First-principles data

SrY2Se4 [Pnma]
functional: r²SCAN+rVV10
hole effective mass along [100]: 0.36 m_e
hole effective mass along c: 1.3 m_e
effective hole mass parallel to b: 2.1 m_e

KBaInBr6 [P-31c]
functional: r²SCAN+rVV10
theoretical lowest direct bandgap: 3.22 eV